Relaxed structures from a DFT study of CH2CH adsorbed on Si-terminated HfSi(210) (axes b < c < a)

They can include metastable forms and reference structures, such as a clean host or a free molecule. Learned potentials proposed many of the starting structures, and made any amorphous part.

A slab (C2H3Hf24Si24), relaxed in rev-vdW-DF2 with the first 20 atoms held:
53
Lattice="11.48 0 0 -4.7718 9.3161 0 0 0 22.5" pbc="T T F"
Si 0.788 1.233 6
Si 4.815 4.577 6
Si -1.598 5.891 6
Si 2.429 9.235 6
Hf 9.566 1.217 6.156
Hf 3.223 2.393 6.156
Hf 7.18 5.875 6.156
Hf 0.837 7.051 6.156
Hf 6.514 2.595 6.669
Hf 0.172 3.771 6.669
Hf 4.129 7.253 6.669
Hf -2.214 8.428 6.669
Si 4.923 0.411 6.825
Si 8.95 3.754 6.825
Si 2.537 5.069 6.825
Si 6.564 8.412 6.825
Si 2.329 3.303 8.543
Si 7.395 4.618 8.543
Si -0.057 7.961 8.543
Si 5.009 9.276 8.543
Hf 4.691 4.631 8.742
Hf 0.742 1.111 8.769
Hf -1.64 5.763 8.752
Hf 2.301 9.282 8.752
Hf 4.032 1.334 9.236
Hf 1.639 6 9.235
Si 6.454 2.535 9.348
Hf 9.179 2.481 9.255
Hf 6.788 7.138 9.259
Si 0.078 3.759 9.353
Si 4.063 7.196 9.378
Si -2.311 8.414 9.356
Hf 2.238 3.344 11.18
Si 4.943 3.282 11.248
Hf 7.328 4.572 11.243
Hf -0.113 8.003 11.178
Hf 4.977 9.213 11.185
Si -2.489 6.76 11.295
Si -0.15 2.091 11.367
Si 2.577 7.981 11.352
Hf 1.643 0.147 11.627
Hf 6.762 1.245 11.613
Hf -0.781 4.762 11.625
Hf 4.381 5.872 11.717
Si 4.03 1.196 12.065
Si 9.034 2.573 12.065
Si 1.614 5.85 12.061
Si 6.728 7.357 12.099
C 6.348 5.77 13.077
H 7.141 5.008 13.366
C 5.174 5.82 13.916
H 4.907 6.754 14.422
H 4.908 4.915 14.477

A slab (C2H3Hf24Si24), relaxed in rev-vdW-DF2 with the first 20 atoms held:
53
Lattice="11.48 0 0 -4.7718 9.3161 0 0 0 22.5" pbc="T T F"
Si 0.788 1.233 6
Si 4.815 4.577 6
Si -1.598 5.891 6
Si 2.429 9.235 6
Hf 9.566 1.217 6.156
Hf 3.223 2.393 6.156
Hf 7.18 5.875 6.156
Hf 0.837 7.051 6.156
Hf 6.514 2.595 6.669
Hf 0.172 3.771 6.669
Hf 4.129 7.253 6.669
Hf -2.214 8.428 6.669
Si 4.923 0.411 6.825
Si 8.95 3.754 6.825
Si 2.537 5.069 6.825
Si 6.564 8.412 6.825
Si 2.329 3.303 8.543
Si 7.395 4.618 8.543
Si -0.057 7.961 8.543
Si 5.009 9.276 8.543
Hf 4.682 4.612 8.747
Hf 0.741 1.108 8.754
Hf -1.643 5.765 8.767
Hf 2.298 9.263 8.768
Hf 4.027 1.341 9.232
Hf 1.654 5.985 9.248
Hf 6.797 7.143 9.24
Si 6.457 2.52 9.348
Hf 9.178 2.487 9.251
Si 0.077 3.755 9.348
Si -2.308 8.418 9.343
Si 4.075 7.192 9.37
Hf 2.254 3.395 11.211
Hf 7.386 4.529 11.185
Hf -0.163 8.044 11.192
Hf 4.993 9.194 11.186
Si -0.142 2.089 11.332
Si 4.98 3.287 11.259
Si 2.577 7.996 11.346
Si -2.533 6.753 11.355
Hf 1.603 0.098 11.621
Hf 6.737 1.241 11.629
Hf -0.858 4.722 11.61
Hf 4.385 5.872 11.697
Si 1.458 5.944 12.045
Si 3.994 1.212 12.063
Si 9.03 2.528 12.075
Si 6.676 7.211 12.058
C 2.669 4.951 13.105
H 2.448 3.867 13.348
C 3.648 5.559 13.941
H 3.493 6.578 14.309
H 4.271 4.925 14.581

A slab (C2H3Hf24Si24), relaxed in rev-vdW-DF2 with the first 20 atoms held:
53
Lattice="11.48 0 0 -4.7718 9.3161 0 0 0 22.5" pbc="T T F"
Si 0.788 1.233 6
Si 4.815 4.577 6
Si -1.598 5.891 6
Si 2.429 9.235 6
Hf 9.566 1.217 6.156
Hf 3.223 2.393 6.156
Hf 7.18 5.875 6.156
Hf 0.837 7.051 6.156
Hf 6.514 2.595 6.669
Hf 0.172 3.771 6.669
Hf 4.129 7.253 6.669
Hf -2.214 8.428 6.669
Si 4.923 0.411 6.825
Si 8.95 3.754 6.825
Si 2.537 5.069 6.825
Si 6.564 8.412 6.825
Si 2.329 3.303 8.543
Si 7.395 4.618 8.543
Si -0.057 7.961 8.543
Si 5.009 9.276 8.543
Hf 4.689 4.627 8.73
Hf 0.748 1.096 8.754
Hf -1.652 5.755 8.766
Hf 2.3 9.273 8.767
Hf 4.027 1.334 9.236
Hf 1.638 6.003 9.249
Hf 6.789 7.15 9.225
Hf 9.188 2.491 9.26
Si 0.091 3.769 9.35
Si 4.057 7.184 9.342
Si -2.307 8.411 9.341
Si 6.455 2.519 9.361
Si 4.913 3.34 11.239
Hf 2.26 3.368 11.183
Hf -0.142 8.012 11.186
Hf 5.03 9.101 11.191
Si -0.022 2.041 11.282
Hf 7.421 4.46 11.278
Si -2.539 6.757 11.262
Si 2.56 8.01 11.396
Hf 1.639 0.049 11.646
Hf 4.34 5.915 11.61
Hf 6.763 1.325 11.674
Hf -0.875 4.698 11.66
Si 9.286 2.269 11.997
Si 4.01 1.226 12.069
Si 1.576 5.85 12.061
Si 6.678 7.16 12.056
C 8.866 3.767 13.058
C 7.463 3.296 13.297
H 7.342 2.276 13.766
H 6.795 3.972 13.861
H -2.053 4.262 13.883

A slab (C2H3Hf24Si24), relaxed in rev-vdW-DF2 with the first 20 atoms held:
53
Lattice="11.48 0 0 -4.7718 9.3161 0 0 0 22.5" pbc="T T F"
Si 0.788 1.233 6
Si 4.815 4.577 6
Si -1.598 5.891 6
Si 2.429 9.235 6
Hf 9.566 1.217 6.156
Hf 3.223 2.393 6.156
Hf 7.18 5.875 6.156
Hf 0.837 7.051 6.156
Hf 6.514 2.595 6.669
Hf 0.172 3.771 6.669
Hf 4.129 7.253 6.669
Hf -2.214 8.428 6.669
Si 4.923 0.411 6.825
Si 8.95 3.754 6.825
Si 2.537 5.069 6.825
Si 6.564 8.412 6.825
Si 2.329 3.303 8.543
Si 7.395 4.618 8.543
Si -0.057 7.961 8.543
Si 5.009 9.276 8.543
Hf 2.299 9.264 8.748
Hf 0.738 1.105 8.757
Hf 4.679 4.6 8.755
Hf -1.639 5.761 8.767
Hf 4.022 1.337 9.224
Hf 6.792 7.146 9.242
Si 6.451 2.513 9.344
Hf 9.18 2.486 9.26
Hf 1.673 5.981 9.299
Si -2.309 8.412 9.344
Si 0.085 3.752 9.359
Si 4.074 7.184 9.363
Hf 2.257 3.334 11.215
Hf 7.383 4.508 11.189
Hf -0.167 8.018 11.175
Hf 4.985 9.184 11.186
Si 4.994 3.269 11.265
Si -2.546 6.732 11.347
Si 2.554 8.005 11.254
Si -0.15 2.071 11.356
Hf 1.583 0.071 11.625
Hf 6.739 1.229 11.617
Hf -0.846 4.712 11.627
Hf 4.276 5.826 11.678
Si 3.995 1.166 12.043
Si 6.628 7.173 12.047
Si 9.029 2.52 12.081
Si 1.436 5.971 12.157
H 2.394 3.583 13.336
C 3.224 4.359 13.381
C 2.817 5.731 13.432
H 3.985 3.972 14.073
H 3.053 6.412 14.259

A slab (C2H3Hf24Si24), relaxed in rev-vdW-DF2 with the first 20 atoms held:
53
Lattice="11.48 0 0 -4.7718 9.3161 0 0 0 22.5" pbc="T T F"
Si 0.788 1.233 6
Si 4.815 4.577 6
Si -1.598 5.891 6
Si 2.429 9.235 6
Hf 9.566 1.217 6.156
Hf 3.223 2.393 6.156
Hf 7.18 5.875 6.156
Hf 0.837 7.051 6.156
Hf 6.514 2.595 6.669
Hf 0.172 3.771 6.669
Hf 4.129 7.253 6.669
Hf -2.214 8.428 6.669
Si 4.923 0.411 6.825
Si 8.95 3.754 6.825
Si 2.537 5.069 6.825
Si 6.564 8.412 6.825
Si 2.329 3.303 8.543
Si 7.395 4.618 8.543
Si -0.057 7.961 8.543
Si 5.009 9.276 8.543
Hf 4.683 4.619 8.747
Hf 2.301 9.283 8.749
Hf 0.739 1.1 8.755
Hf -1.644 5.767 8.765
Hf 4.024 1.337 9.239
Hf 1.644 5.987 9.242
Hf 6.794 7.139 9.243
Hf 9.165 2.483 9.265
Si 4.065 7.189 9.35
Si 6.437 2.535 9.351
Si 0.071 3.753 9.36
Si -2.309 8.417 9.355
Hf 2.261 3.341 11.184
Hf 7.344 4.569 11.172
Hf -0.142 8.003 11.182
Si -0.132 2.108 11.285
Si 4.957 3.318 11.343
Si -2.534 6.751 11.349
Si 2.552 7.949 11.282
Hf 4.951 9.197 11.271
Hf 1.604 0.105 11.628
Hf 6.807 1.247 11.627
Hf -0.757 4.799 11.634
Hf 4.366 5.9 11.611
Si 6.657 7.202 12.045
Si 4.015 1.184 12.063
Si 9.049 2.736 12.102
Si 1.635 5.846 12.065
C 8.71 1.117 13.078
H 7.707 0.92 13.569
C 9.774 0.434 13.729
H 10.693 0.964 13.983
H 4.768 8.904 14.381
